Calculated properties

Formula; Symmetry; Theory; RI (long-wavelength limit); High-frequency dielectric constant; Index of refraction at 589 nm; Birefringence in the long-wavelength limit; Optical birefringence at 589 nm; Abbe number
thallium silver beryllium fluoride (TlAgBe2F6); No. 15; r²SCAN shifted to the HSE06 gap; 1.60; 2.56; 1.62; 0.066; 0.075; 41